Calculated properties

crystal & space group & system & theory & remark & formation energy [eV] \\
\hline
BaPd$_2$P & I4$_1$/amd, No. 141 & neutral C$_{\mathrm{i}}$, relative to the pure elements, supercell of 32 atoms & SevenNet-0 (machine-learned potential) & - & 1.77 \\
Cu7Zn & Fm-3m & neutral Zn vacancy, 32-atom cell, Cu-rich & HSE & doubtful: it includes the strain energy of another functional's geometry & 0.98 \\